First-principles data

According to r2SCAN, CdHg2S2Se [No. 160] (-1.5% biaxial strain in the (0001) plane) has a (0001) out-of-plane strain of 1.385 %.
At the LDA level, rhombohedral UCdO4 shows a m_e* of 3.86 m0.
At the rev-vdW-DF2 level, HfVSnS6 [No. 156] (spins alternating (10-10) planes) shows an atomic volume of 20.8 Å^3/atom.
At the HSE06 level, In3Al4AsBi6 [No. 160] (+0.8% uniaxial strain along [0001]) shows a computed E_g of 0.00 eV.
At the AM05 level, PtPdSi2 [No. 11] (-3% biaxial strain in the (100) plane) shows a density of states within about 0.2 eV of the Fermi energy of 0.253 states/eV per atom.
According to PBEsol, La2Mo2C3 [No. 12] (+3% biaxial strain in the (100) plane) has a ΔE vs. the undeformed cell of 13.83 meV/atom and an average in-plane stress (tensile positive) of 4.457 GPa.
At the rev-vdW-DF2 level, C2BiO3 [No. 12] shows a hole effective mass (harmonic mean over directions) of 0.677 m0.
At the PET-OMAD-S (machine-learned potential) level, SrZn2InGe [No. 107] shows a lowest optical-branch frequency at the BZ center (negative for an imaginary mode) of 32.08 1/cm.
According to MACE-MPA-0 (machine-learned potential), CaLu2TiP4 [P2/m] has an atomic volume of 20.1 Å^3/atom.
At the PBEsol+DMFT level, Ti3S3Se2Te [No. 156] shows a highest long-lived on-site d-electron moment in the paramagnetic (PM) phase of 0.162 Bohr magnetons, a largest unscreened (instantaneous) d-shell local moment of 1.539 Bohr magnetons and a quasiparticle mass renormalization of 1.145.
According to r2SCAN, SrAu2S2 [No. 164] has a theoretical density of 7.900 g/cm3, a mean nearest-neighbour (NN) spacing of 2.608 Å, a length of lattice vector a of 4.270 Å and an average of the 4 shortest interatomic distances from the Au site of 2.661 Å.
According to r2SCAN, Mo2Co3Ni3 [No. 187] has a density of states within about 0.2 eV of the Fermi energy of 0.906 states/eV per atom.